RPBE//r²SCAN+rVV10 run on otherwise hydrogen-covered silicon (001)-(2×1) surface with SB steps in the nonrebonded configuration, reaction BH2* + H* → BH* + H2(g) (elimination from an adsorbed fragment; the group's H leaves with the other site's H) at two neighbouring atoms of a step's edge (Si-BH2 and Si-H), surface cell area 4.73 nm² (remark: not checked against measurements; other bonds change too; the path's product lies well above the lowest) finished: reaction energy (to the separated products) = 2.21 eV, reaction energy (to the adsorbed products, before desorption) = 2.25 eV, desorption energy of the gaseous product = -0.04 eV
HSE06 run on O vacancy near the a-Al2O3/ZnO(11-20) interface, 2.3 Å into the ZnO from interface 1, total charge 0, reaction: the O vacancy + H2 → 2 H on its cations (remark: one path at one site in one model; more than one step, with one saddle converged; not checked against measurements) finished: energy of the transition state relative to the neutral site alone and H2 in the gas = 2.11 eV
r2SCAN run on HfZrO4 (Pc), Ta on Hf's site, net spin 1 μB at charge -2 and 0 μB at charge -3 (remark: one charge is never the lowest (negative U)) finished: mass-weighted displacement ΔQ between the charge states (-2/-3) = 8.12 amu^½ Å, largest displacement of an atom between the charge states (-2/-3) = 0.49 Å
optB86b-vdW on r²SCAN geometries run on Nb (niobium) (Im-3m, no. 229), substitutional Sb (remark: not checked against measurements) finished: solution energy (against bulk Sb) = -0.90 eV
r²SCAN on HSE06 geometries run on corundum (aluminum oxide), pair made of Si incorporated on the Al sublattice and N incorporated on the O sublattice, charge +1, spin 1/2, about C1 symmetry, nucleus: Al with 5 O at 1.86 to 1.97 Å and 1 N at 1.93 Å, 1.93 Å from the atom with the most spin (remark: the isotropic part lacks core polarization) finished: isotropic ²⁷Al hyperfine coupling a = -21.9 MHz, axial ²⁷Al hyperfine coupling b (A∥ = a + 2b) = 1.10 MHz
HSE06 on r²SCAN geometries run on a-InGaO (In:Ga = 1:5), O atom (bonded to 1 In and 2 Ga; 1.72 Å from the defect) at an O vacancy (charge +2; the missing O was bonded to 2 In and 2 Ga; nearest metals Ga at 1.7 Å, Ga at 2.2 Å, In at 2.5 Å, In at 2.9 Å and Ga at 3.1 Å) (remark: such values missed their lab check; a learned potential made the glass; includes a lasting rearrangement of the glass) finished: quadrupole coupling C_Q of ¹⁷O = 4.72 MHz
optB88-vdW on rev-vdW-DF2 geometries run on bare rutile TiO2(110), ordered monolayer of the thiol C11H22S (R-SH → RS* + H*, R = undec-10-enyl, H* on a surface anion), molecules packed at 3.49 per nm², 2 to a cell (remark: this kind of calculation missed its lab check; sensitive to the slab's thickness; such changes were mostly too negative; protons moved, so the layer isn't quite the equation's product) finished: change in work function on coating (the step in the vacuum level, with no band bending) = -1.02 eV
RPBE//r²SCAN+rVV10 run on Ge(100)-(2×1) with each dimer capped by two Cl, one per atom, plus 18.8 adsorbed O per nm², surface unit cell of 1.28 nm² (remark: a rebuilt layer, which a real surface needn't reach; r2SCAN+rVV10 missed its lab check on level shifts) finished: shift of the vacuum level from the unmodified surface (against the potential deep in the slab) = -0.20 eV
PBEsol run on B1 zirconium nitride, In–vacancy pair moving on the Zr sublattice, path: the lowest for long-range travel (remark: a rival form or path lies close; not checked against measurements) finished: lowest principal value of the saddle's elastic dipole less the ground state's orientation average (positive if it expands the crystal) = 5.1 eV, middle principal value of the saddle's elastic dipole less the ground state's orientation average (positive if it expands the crystal) = 7.6 eV, highest principal value of the saddle's elastic dipole less the ground state's orientation average (positive if it expands the crystal) = 25.8 eV
a mean-field microkinetic model on optB88-vdW//rev-vdW-DF2 (worse than guessing on published processes) run on thermal atomic layer deposition of Pt on Pt(111) using Pt(CH3)3Cp followed by O2, doses: 10 Pa for 2 s then 100 Pa for 10 s, with 5 s purges (remark: this model missed its lab check; the precursor already loosens a ligand as it lands; the model has no sink for the precursor's carbon, so any that stays limits growth; no sign that the precursor is stable) finished: highest temperature of the ALD window (scanned from 50 to 400 °C) = 400 °C
r²SCAN+rVV10//rev-vdW-DF2 run on reaction cyclo[C(CH3)(SiCl3)CHCHCHCH]* → cyclo[C(CH3)(SiCl2)CHCHCHCH]* + Cl* on Si-terminated HfSi(210) (axes b < c < a) (remark: the same calculation in rev-vdW-DF2 missed its lab check) finished: activation barrier from the adsorbed reactant = 0.98 eV, energy of the transition state relative to the gas-phase reactant = -0.29 eV
LAK ΔSCF on r²SCAN geometries run on a-InGaZnO (In:Ga:Zn = 1:4:1), Zn atom (neighbours O at 1.92, 1.99 and 2.00 Å; H at 1.78 Å; nearest metal In at 2.90 Å; 1.78 Å from the defect) at interstitial H (charge -1; as H on metal; nearest metals Zn at 1.8 Å, In at 1.9 Å, Ga at 2.9 Å, Zn at 2.9 Å and In at 3.1 Å) (remark: not checked against measurements; a learned potential made the glass; usually not the lowest form at this charge; without the cell's charged background, about 0.2 eV higher per unit of positive charge) finished: core-level Zn 2p binding-energy shift (relative to its element's mean in the defect-free film) = -0.01 eV
B2GP-PLYP-D3(BJ)//ωB97X-D3(BJ) run on gas-phase dissociative electron attachment e⁻ + W(C2Me2)(CO)5 → W(C2Me2)(CO)4⁻ + CO, C2Me2: 2-butyne (remark: not checked against measurements) finished: thermochemical threshold energy at 0 K = 0.06 eV
DD-RSH-CAM run on Al7 Ga1 N8 (Cm, no. 8), Ce incorporated on the Ga sublattice, ordered alloy (remark: not checked against measurements) finished: zero phonon line (hole capture at charge 0) = 3.21 eV, relaxation energy (hole capture at charge 0) = 0.84 eV, mean phonon energy (hole capture at charge 0) = 85 meV, lower bound on the Huang Rhys factor (hole capture at charge 0) = 9.8, classical barrier to nonradiative capture (hole capture at charge 0) = 1.67 eV, emission peak if radiative (hole capture at charge 0) = 2.37 eV
RPBE on rescaled rev-vdW-DF2 geometries run on S in place of one Ti atom 4.6 Å below the Si/Ti-terminated C54-TiSi2(131) surface, axes a < b < c, S relaxes off the site (remark: the same calculation in rev-vdW-DF2 missed its lab check on pure metals) finished: substitution energy (S taken from gaseous H2S minus H2, Ti returned to solid Ti) = 3.89 eV
r²SCAN+rVV10 run on bare Co(0001) surface, C atom (in C2H5; bonded to 3 H and C) of the adsorbed product of the step ZnEt* → Zn* + Et* (earlier: ZnEt2 dissociates at its bond to Et), θ = 1.19 nm⁻² (remark: the product may have lower forms) finished: shortest bond length C-H = 1.09 Å, longest bond length C-H = 1.10 Å, bond length C-C = 1.54 Å, height above the adsorbate-free surface's top heavy atom = 2.8 Å
PBEsol on r²SCAN+rVV10 geometries run on shorted MFM stack of RuAl(110)/o-Hf0.5Zr0.5O2(001) (Pca21)/RuAl(110), 8 cation planes thick, ordered alloy, CsCl-type RuAl strained to the film, abrupt single-domain model, polarization referenced to cubic fluorite, 1/2 H added per outermost cation at the top interface, P pointing away from the top interface (remark: not checked against measurements) finished: out-of-plane electric field in the film (negative if it opposes the polarization) = 1.0 MV/cm
r²SCAN+rVV10 with HSE06 band edges + a hydrogenic model with r²SCAN's band mass run on Ge4 S3 Se1 (P-1, no. 2), Li at an interstitial site, ordered phase of the alloy, optimal growth conditions for incorporation, Li chemical potential -2.18 eV relative to its elemental reference (remark: a lower state may be missing; not checked against measurements) finished: formation energy with Fermi level at valence band top (charge 0) = 2.16 eV
RPBE//r²SCAN+rVV10 run on α-AlF3(01-12) at its sixfold site, reaction AlCl2* + F* + SiCl4(g) → AlCl3* + SiFCl3(g) at a top Al atom (originally bonded to 6 F), 1.92 nm² cell (remark: not checked against measurements; a state may be metastable) finished: reaction energy of the ligand's uptake = 0.58 eV
PBEsol on r²SCAN geometries run on added Y atom in a-Ru46W28N26, atom relaxed after insertion at the largest voids, unweighted mean over sites (remark: not checked against measurements; a learned potential made the glass; the glass settled further at some sites; an estimate, as the glass settled further at some sites) finished: solution energy (against bulk Y) = -1.96 eV
r2SCAN run on InGaZnO4 in the amorphous phase, Ga atom (bonded to 5 O; 3.01 Å from the defect) at an O vacancy with one H 2.3 Å away (charge -1; as H on metal; the missing O was bonded to 1 In and 2 Ga; the metals nearest to the vacant site are Ga at 1.5 Å, Zn at 1.6 Å, Zn at 2.3 Å, Ga at 2.5 Å and Ga at 3.0 Å) (remark: not checked against measurements; a learned potential made the glass; metals trap two of the electrons, and in HSE06 such forms are almost never as stable as charge +1; without the cell's charged background, about 0.2 eV higher per unit of positive charge; with the core hole its sign may differ) finished: initial-state Ga 1s binding-energy shift (relative to its element's mean in the defect-free film) = 0.04 eV, initial-state Ga 1s binding-energy shift (relative to the same atom without the defect) = -0.05 eV
PBEsol ΔSCF on r²SCAN+rVV10 geometries run on (001) facet of monoclinic-phase HfO2, fluorinated to 7.6 bridging F per nm², surface Hf atom (bonded to 4 O and 2 F, and to N of the adsorbate; 1.0 Å below the adsorbate-free surface's top heavy atom) beside intact adsorbed NH3, θ = 0.95 nm⁻² (remark: its lab check passed, but had no case like this; one of several forms of this termination; the surface is metastable, as it has a lower form; less sure for a transition metal in a compound) finished: core-level Hf 4f7/2 binding-energy shift (relative to the substrate's own line) = 0.06 eV
r²SCAN molecular dynamics run on MgO (magnesium oxide) (Fm-3m, no. 225), knocked-on magnesium atom, one 74 eV recoil event along [-1 -0.88 -0.23] in a 184-atom cell at 0 K, 6-fold coordinated by O, launched 42° from the vector to a bonded neighbour, initial line of flight passing 0.6 Å from the Mg atom 2.9 Å ahead finished: potential energy over the perfect crystal's (at 386.51 fs) = 20.81 eV
DD-r²SCAN run on zircon (ZrSiO4), B at an interstitial site, in the lowest-lying minimum on its diffusion path (remark: a rival form or path lies close; not checked against measurements) finished: lowest principal value of the elastic dipole (positive if it expands the crystal) (charge -1, Fermi level at the valence band top) = 8.5 eV, middle principal value of the elastic dipole (positive if it expands the crystal) (charge -1, Fermi level at the valence band top) = 26.4 eV, highest principal value of the elastic dipole (positive if it expands the crystal) (charge -1, Fermi level at the valence band top) = 31.6 eV
PBEsol run on rutile TiO2 with 1 La for Ti and 1 interstitial Li in 16 formula units, lowest arrangement found, stress-free, space group P1, the ideal rutile cell's axes a ≤ b (remark: not checked against measurements; the rutile cell is partly reconstructed; the rutile cell can't hold a distortion that may lower it; undoped rutile TiO2 comes out much too soft; includes local shifts around the defects) finished: mean polar displacement of Ti along a = 0.030 Å, mean polar displacement of Ti along b = 0.033 Å, mean polar displacement of Ti along c = 0.006 Å
r2SCAN run on a-GaZnO (Ga:Zn = 2:1), O atom (bonded to 2 Ga and 1 Zn; 3.03 Å from the defect) at interstitial H (charge +1; as a hydroxyl; nearest metals Ga at 2.2 Å, Ga at 2.4 Å, Ga at 2.6 Å, Ga at 3.1 Å and Zn at 3.3 Å) (remark: not checked against measurements; a learned potential made the glass; without the cell's charged background, about 0.2 eV higher per unit of positive charge; with the core hole its sign may differ) finished: initial-state O 1s binding-energy shift (relative to its element's mean in the defect-free film) = -0.21 eV, initial-state O 1s binding-energy shift (relative to the same atom without the defect) = -0.03 eV
LAK on r²SCAN geometries run on a-GaZnO (Ga:Zn = 1:2), Ga atom (neighbours O at 1.83, 1.85, 1.87 and 1.92 Å; nearest metal Ga at 3.13 Å; 2.21 Å from the defect) at interstitial H (charge +1; as a hydroxyl; nearest metals Ga at 2.2 Å, Ga at 2.4 Å, Zn at 2.5 Å, Zn at 2.7 Å and Zn at 2.9 Å) (remark: such values missed their lab check; a learned potential made the glass) finished: quadrupole coupling C_Q of ⁷¹Ga = 17.4 MHz, field-gradient asymmetry η = 0.58
r2SCAN run on cubic gallium phosphide, vanadium incorporated on the Ga sublattice, charge-state-specific ground-state geometry (remark: not checked against measurements) finished: lowest principal value of the elastic dipole (positive if it expands the crystal) (charge -1, Fermi level at the valence band top) = 0.2 eV, middle principal value of the elastic dipole (positive if it expands the crystal) (charge -1, Fermi level at the valence band top) = 0.2 eV, highest principal value of the elastic dipole (positive if it expands the crystal) (charge -1, Fermi level at the valence band top) = 4.1 eV
r²SCAN+rVV10 run on Hf0.5Zr0.5O2:N,F in the polar Pca21 orthorhombic phase, 1.56% N and 1.56% F anion-site substitution, zero external stress, one special quasi-random Hf16Zr16O62NF cell, domain-wall-free switching with interchange of the spacer and polar layers finished: mean travel of the anions relative to the cations = 0.566 Å, effective charge of an anion over its travel = -1.95 e
r2SCAN run on α-phase Ga2O3 (space group R-3c) with 6.25% of the Ga atoms replaced by Nb (2.6×10²¹ cm⁻³), regularly spaced neutral dopants, constrained to the pristine r2SCAN cell, no SO coupling (remark: not checked against measurements; dopant states pin the Fermi level, so the carrier count is an estimate) finished: Fermi level above the conduction band edge (undoped host with as many electrons in rigid bands) = 0.253 eV, density of states at the Fermi level (undoped host with as many electrons in rigid bands) = 5e+20 per eV per cm³
r²SCAN+rVV10 run on La2Si2O7 glass, reaction Si-O + HF → Si-F + H-O of one molecule with one Si-O bond, lowest located in a site search for this bond type (remark: this method missed its lab check on reaction energies; a learned potential made the glass; the search is unsure in glasses with a metal) finished: reaction energy (from the free gas and the empty glass, negative if favourable) = -1.39 eV
HSE06 on r²SCAN geometries run on a-InGaZnO (In:Ga:Zn = 4:1:1), Zn atom (bonded to 4 O; 2.95 Å from the defect) at an O vacancy with one H 3.2 Å away (charge -1; as H on metal; the missing O was bonded to 2 In, 1 Ga and 1 Zn; the metals nearest to the vacant site are Ga at 1.5 Å, In at 1.9 Å, In at 2.1 Å, Ga at 3.7 Å and In at 3.8 Å) (remark: such values missed their lab check; a learned potential made the glass; it may ionize in a larger cell; metals trap two of the electrons, and in HSE06 such forms are almost never as stable as charge +1; includes a lasting rearrangement of the glass; the sign means little, as η is near 1) finished: quadrupole coupling C_Q of ⁶⁷Zn = -18.3 MHz